Calculated properties

Cd2HgSe4Zn in Pmm2; PET-OMAD-S+D3(BJ) (machine-learned potential) (remark: without LO-TO splitting); top optical phonon: 218 cm⁻¹
21R-SiC in R3m, +3.6% uniaxial strain along [1-100]; PET-OMAD-S+D3(BJ) (machine-learned potential); energy relative to the unstrained cell: 17.84 meV/atom; uniaxial stress, positive in tension: 15.51 GPa